Computed values

Fe2BaO6 in P-31m
functional: r2SCAN+U
formation energy: -1.61 eV per atom

LaGaI in P-3m1
functional: r2SCAN+rVV10
formation energy: -1.31 eV per atom

HfTl2F6 in C2/c
functional: an optimally tuned hybrid (PBE-based)
tuned share of exact exchange at short range: 56.9 %
spread of the Wannier function that it's tuned on: 2.02 Å²

Mn2OF3 in Imma
functional: r2SCAN+U
density: 4.24 g/cm³
energy above competing phases: 31 meV/atom

AuTe2Br in Cmcm
functional: DFT-HSE06
calculated least direct gap: 0.76 eV

WPb2O5 in Cc
functional: DFT-r2SCAN
formation energy: -1.86 eV per atom

GaYLi2 in Pmma
functional: DFT-PBE
formation energy: -0.32 eV per atom

Li4NF in P4/nbm
functional: DD-RSH-CAM
calculated excess of the least direct gap over the band gap by DD-RSH-CAM: 0.21 eV

Al2PdLi in Fm-3m
functional: DFT-PBE
formation energy: -0.63 eV per atom

InKTe2 in I4/mcm
functional: DFT-HSE06
calculated least direct gap: 1.99 eV

Ta7Hf6B16 in Imm2
functional: DFT-r2SCAN
density: 12.94 g/cm³
energy above competing phases: 9 meV/atom
cohesive energy: 7.57 eV/atom
states at Fermi level: 0.19 per eV per atom

CoSr2TeO6 in P2_1/c
functional: r2SCAN+rVV10
density: 6.12 g/cm³
energy above competing phases: 1 meV/atom
cohesive energy: 5.06 eV/atom

Ni2KF6 in Fm-3m
functional: DFT-r2SCAN
formation energy: -2.32 eV per atom

PtRhCr2 in P4/mmm
functional: DFT-PBE
volume: 13.7 Å³ per atom

RuMnCl6 in C2/c
functional: r2SCAN+rVV10
calculated least direct gap: 0.13 eV

sodium ferrate(V) (Na3FeO4) in Pmn2_1
functional: r2SCAN+U
largest atomic moment: 2.36 μB
magnetisation: 0.00 T
lead of parallel spins over the best other order: -1 meV per magnetic atom

KPb2ReO6 in P21/m
functional: DFT-r2SCAN
formation energy: -1.66 eV per atom

ilmenite-type MnNiO3
functional: r2SCAN+U+rVV10
largest atomic moment: 2.55 μB
magnetisation: 0.25 T
lead of parallel spins over the best other order: -65 meV per magnetic atom
observed: ordered moment 2.2 μB (for Mn, neutron diffraction), saturation magnetisation 0.126 T (ilmenite, 298 K)

FeMnO3 in C2
functional: r2SCAN+U
calculated least direct gap: 1.24 eV

SrBr2·H2O in Pnma
functional: r2SCAN+rVV10
density: 3.97 g/cm³
energy above competing phases: -15 meV/atom
cohesive energy: 3.86 eV/atom

La2CoSnO6 in P21/c
functional: r2SCAN+U
shear modulus: 64 GPa
Young's modulus: 168 GPa

CrLiS in F-43m
functional: DFT-HSE06
largest atomic moment: 3.86 μB
magnetisation: 0.00 T

Gd4Pd9Sn3 in Pm-3m
functional: DFT-r2SCAN
calculated band gap: 0.00 eV

SnGaNiCa6 in Immm
functional: DFT-r2SCAN
formation energy: -0.36 eV per atom